DFT results

* Li₃BiBrCl₅ (space group P1): DFT (r2SCAN) (remark: without LO-TO splitting) highest-frequency Γ mode without LO–TO splitting 287 1/cm